Calculated properties

formula	symmetry	system	functional	ionization potential (IP) [eV]
AuRhS2	R-3m	(01-15) slab, outermost layer a half-occupied layer of Au, subsurface S, from the bulk band edges	HSE06	6.08
simmonsite Na2LiAlF6	-	(001) slab, outermost layer a half-occupied layer of Na, subsurface F, from the bulk band edges	r²SCAN	7.98